Simulation summary

YLuSc2In2O (Cmcm) / MS-PBEl (remark: doubtful: it includes the strain energy of another functional's geometry) / energy of mixing from Y2Sc2In2O and Lu2Sc2In2O in the I4/mmm structure 2.149 meV/atom